Calculated properties

With DFT (r2SCAN), we obtain for the (1 1 0) facet of tetragonal Cd$_{2}$TeSe (space group P$\bar{4}$m2, #115) (remark: on (110), C next to Cd, H to Se) a r2SCAN dissociative adsorption energy of CH$_{4}$ (adjacent fragments) of 1.32 eV.

With hybrid DFT (HSE06), we obtain for triclinic La$_{2}$Ta$_{2}$(TeO$_{4}$)(PO$_{4}$)$_{4}$(SO$_{4}$) (space group P1, #1) a net magnetization of 0.00 μB per atom.

With DFT (r2SCAN), we obtain for monoclinic Ag$_{2}$HgSe$_{2}$ (space group C2/m, #12) a V/N of 26.0 Å^3/atom.

Calculations on the (101) surface of DyPt3Si2 (space group Imma) with DFT (r2SCAN) yield a surface energy of 0.96 J/m2.

Calculations on LaRhTeO6 (space group P-31c) with hybrid DFT (HSE06) yield a calculated E$_{g}$ of 4.19 eV.

Calculations on cubic Fe$_{6}$ZnInN$_{2}$ (space group Fm$\bar{3}$m, #225) with DFT-PBEsol yield a theoretical density of 8.43 g/cm^3, an energy relative to competing phases of 12 meV per atom and a DOS at E$_{F}$ of 0.80 per eV per atom.

Calculations on tetragonal YHfSn (space group I4/mmm, #139) with DFT-PBEsol yield a shear elastic modulus of 35 GPa and a Young's modulus E of 91 GPa.

With DFT (r2SCAN), we obtain for tetragonal ZrNiAu (space group I4mm, #107) a V/N of 16.5 Å^3/atom.

Calculations on tetragonal ScMgGa$_{2}$ (space group P4/mmm, #123) with DFT (r2SCAN) yield a V/N of 17.9 Å^3/atom.

Calculations on CdI2-type MgI$_{2}$ (space group P$\bar{3}$m1, #164) with r2SCAN+rVV10 yield a theoretical density of 4.49 g/cm^3, an energy relative to competing phases of -654 meV per atom and an E$_{coh}$ of 2.80 eV/atom. Experiment gives MgI2 (P-3m1) a density of 4.43 g/cm³ (hexagonal) and a cohesive energy of 174.3 kcal/mol (298 K).

Calculations on orthorhombic Ca$_{5}$Al$_{2}$Bi$_{6}$ (space group Pbam, #55) with r2SCAN+rVV10 yield an equilibrium crystal shape (ECS) elongation of 1.13, a flatness of the equilibrium crystal shape of 1.336, a fractional area of the dominant set of symmetry-equivalent faces on the Wulff polyhedron of 36 %, a weighted surface energy of the Wulff shape of 0.63 J/m2, a formation energy E$_{f}$ of 5 nm NPs of -0.602 eV/atom and an equilibrium morphology sphericity of 0.92.

With r2SCAN, against HSE06's band edges, we obtain for a Sb substitutional on Hf in tetragonal Sr$_{2}$HfO$_{4}$ (space group P4$_{2}$/ncm, #138) a donor ionisation energy (E$_{C}$ − E$_{D}$) of 1.29 eV and a distance of the deepest charge transition level from the closer band edge of 1.29 eV.

With DFT (r2SCAN), we obtain for tetragonal Hg$_{4}$Se$_{3}$S (space group P$\bar{4}$m2, #115) a shear elastic modulus of 13 GPa and a Young's modulus E of 36 GPa.

With DFT (r2SCAN), we obtain for the (170) surface of Hf3S (space group Cmcm) a surface energy of 1.69 J/m2.

With hybrid DFT (HSE06), we obtain for orthorhombic Ba$_{2}$OI$_{2}$ (space group Ibam, #72) a calculated E$_{g}$ of 4.22 eV.

Calculations on the (301) surface of Y3Si2 (space group P4/mbm) with DFT (r2SCAN) yield a surface energy of 1.32 J/m2.

With r2SCAN+rVV10, we obtain for cubic TiTc$_{2}$Sb (space group Fm$\bar{3}$m, #225) a ΔH$_{f}$ of -0.43 eV/atom.

With QSGW, we obtain for tetragonal Ag$_{2}$InAlSe$_{4}$ (space group I$\bar{4}$, #82) a calculated E$_{g}$ of 2.31 eV.

Calculations on orthorhombic KNd$_{2}$AgS$_{4}$ (space group Cmcm, #63) with an optimally tuned hybrid (PBE-based) (remark: 4f levels left out) yield a calculated optimally tuned hybrid-functional separation between the lowest direct gap and the fundamental gap of 0.14 eV, a tuned percentage of short-range HF exchange of 32.6 % and a spread Ω of the Wannier function used in the optimal tuning of 2.31 Å².

With HSE06 with spin-orbit coupling where it matters, at 300 K, we obtain for Bi6MoO12 (space group R-3) an n-type DOS effective mass m$_{d}$* at the HSE06 level of 0.93 mₑ.

With HSE06 with spin-orbit coupling, we obtain for monoclinic Pb$_{4}$Bi$_{2}$Se$_{7}$ (space group C2/m, #12) a HSE06 direct–fundamental gap difference including SOC of 0.11 eV and a SOC-induced band gap narrowing (HSE06) of 0.42 eV.

Calculations on the (10$\bar{1}$4) facet of rhombohedral BaCu$_{4}$As$_{2}$ (space group R$\bar{3}$m, #166) with DFT (r2SCAN) yield an electron work function of 3.50 eV.

Calculations on the (10-10) surface of V5CAs3 (space group P63/mcm) with DFT (r2SCAN) yield a surface energy of 1.37 J/m2.

With DFT (r2SCAN), we obtain for Mg2Sn3O8 (space group P63mc) a ΔH$_{f}$ of -2.15 eV/atom.

Calculations on the (110) surface of V5Si4 (space group Pnma) with DFT (r2SCAN) yield an electron work function of 4.41 eV.

With DFT (r2SCAN), we obtain for rhombohedral CuGeAsSe (space group R3m, #160) a shear elastic modulus of 32 GPa and a Young's modulus E of 83 GPa.

Calculations on hexagonal LaRh$_{3}$B$_{2}$ (space group P6/mmm, #191) with DFT (r2SCAN) yield a ΔH$_{f}$ of -0.72 eV/atom.

Calculations on orthorhombic LiAg$_{3}$O$_{2}$ (space group Ibam, #72) with hybrid DFT (HSE06) yield a calculated minimum vertical gap between the valence and conduction bands of 1.84 eV.

With BEEF-vdW, on RPBE's structures, we obtain for the (3 1 $\bar{1}$) facet of monoclinic Ta$_{2}$Cr$_{2}$C$_{3}$ (space group C2/m, #12) an energy of adsorption E$_{ad}$ of hydrogen at the BEEF-vdW level of -0.54 eV.

With the study of doping limits (r2SCAN, against HSE06's band edges), we obtain for orthorhombic Cd$_{2}$ZnO$_{3}$ (space group Cmc2$_{1}$, #36) an E$_{pin}$(p-type) − E$_{VBM}$ of 0.29 eV, an n-type pinning energy below the CBM of -2.15 eV and a min(n-type doping limit below CBM, p-type doping limit above VBM) of -2.15 eV.

With G0W0 from r2SCAN, we obtain for orthorhombic SrGaAsO (space group Cmcm, #63) a calculated G₀W₀ gap of 1.52 eV.

Calculations on interstitial Li in GaN with DFT (r2SCAN) yield an interstitial lithium binding energy of -2.22 eV, a voltage on addition of one Li atom of -2.22 V, an excess volume of the cell with one added Li atom over the pristine cell of 10.4 Å³ and a net cell magnetic moment change ΔM for one added Li atom of 0.00 Bohr magnetons.